Calculated properties

Crystal & Case & Theory & Remark & Result \\
\hline
Ga₂Se₃ monolayer in the α-In₂Se₃ structural family & fixed-cell homogeneous polarization reversal path at a biaxial strain of -4% & HSE06 on r2SCAN+rVV10 geometries & not checked against measurements; not at this method's own saddle & polarization switching barrier 85.39 meV per 5-atom cell \\
α-In₂Se₃-type monolayer In₂SeTe₂ (Te-In-Se-In-Te, bottom to top) & coherent switching, fixed cell & r²SCAN & not checked against measurements & polarization switching barrier 99.80 meV per 5-atom cell \\
α-In₂Se₃-type monolayer Al₂Se₂Te (Se-Al-Te-Al-Se, bottom to top) & coherent switching, fixed cell & r²SCAN & not checked against measurements & polarization switching barrier 80.20 meV per 5-atom cell \\
Ga₂SSe₂ quintuple layer of α-In₂Se₃ type (Se-Ga-Se-Ga-S from the top) & polar form with its fourfold metal at the bottom, uniform polarization reversal at fixed lattice & r2SCAN+rVV10 & not checked against measurements & forward switching barrier from the polar form 88.30 meV per 5-atom cell; reverse switching barrier (reversed → polar) 56.71 meV per 5-atom cell \\